Computed values

otherwise clean InSb(110), reaction Cl* + H* → HCl(g) (recombinative desorption) at two top atoms that face each other across a trough (In-Cl and Sb-H), 1.80 nm² cell
functional: transition-state theory on r²SCAN+rVV10
remark: this method missed its lab check on barriers; the products lie above the transition state
log10 of the rate constant of crossing the barrier in s⁻¹ (300 °C): 9.4
log10 of the rate constant of crossing the barrier in s⁻¹ (400 °C): 9.8
log10 of the rate constant of crossing the barrier in s⁻¹ (500 °C): 10.2

Al in Fm-3m, random substitution of aluminum by gallium, concentration of 25.0 per 100 host sites
functional: DFT (PBEsol)
remark: a cell changed shape, which a film might not allow
shortest distance from Ga to the nearest Ga: 2.81 Å
shortest distance from Ga to the nearest Al: 2.79 Å
shortest distance from Al to the nearest Al: 2.78 Å

rutile GeO2 in P4_2/mnm, F_O–N_O complex, charge +1, spin 1/2, about C2v symmetry, nucleus: F with 3 Ge at 2.01 to 2.07 Å, part of the defect, 2.46 Å from the atom with the most spin
functional: PBEsol on HSE06 geometries
remark: in a test radical the isotropic part was over 25% off the all-electron value
isotropic ¹⁹F hyperfine coupling a: -30.0 MHz
axial ¹⁹F hyperfine coupling b (A∥ = a + 2b): 4.53 MHz

HCOOH on Ru(10-15) at an initial Cp coverage of 1.8 nm⁻², slab cell with a surface area of 1.69 nm²
functional: rev-vdW-DF2
remark: this method missed its lab check on clean surfaces
adsorption energy (negative if bound): -1.18 eV

3C-SiC in F-43m, Al on Si's site next to C on Si's site, 3C polytype, charge -1, Cs symmetry
functional: PBEsol at r²SCAN's lattice
mean distance from C to 4 C neighbours (for the defect's C): 1.656 Å

wurtzite OZn, K atom occupying a Zn lattice site, net charge -1 e
functional: HSE06 (partly with r²SCAN force constants) + T-matrix
remark: not checked against measurements; the defect's scattering is probably a little low; a charged defect's resonance can depend on the cell's size
lowest resonant phonon-scattering frequency (sharp or broad, from the scattering phase shifts): 2.0 THz

corundum (Al2O3), Ru_i defect, charge +3, spin 1/2, about C1 symmetry, nucleus: Al with 6 O at 1.85 to 1.92 Å and 1 Ru at 2.26 Å, part of the defect, 2.26 Å from the atom with the most spin
functional: HSE06 hybrid DFT
remark: the isotropic part lacks core polarization
isotropic ²⁷Al hyperfine coupling a: -7.53 MHz
axial ²⁷Al hyperfine coupling b (A∥ = a + 2b): 0.96 MHz

Si in Fd-3m, interstitial Zn at the perfect 60° dislocation, Burgers vector 1/2⟨110⟩, line along ⟨110⟩, glide plane (111), core structure: glide set, with a 5/7 ring and its core atoms paired along the line, one defect per 15.4 Å of line
functional: HSE06 on r²SCAN geometries
remark: the same calculation in r2SCAN missed its lab check
binding energy to the dislocation (positive if they attract, Fermi level at mid-gap, charge 0 at the core and +1 in the bulk): 1.56 eV
binding energy to the dislocation (positive if they attract, charge +1): 1.20 eV
binding energy to the dislocation (positive if they attract, charge 0): 1.73 eV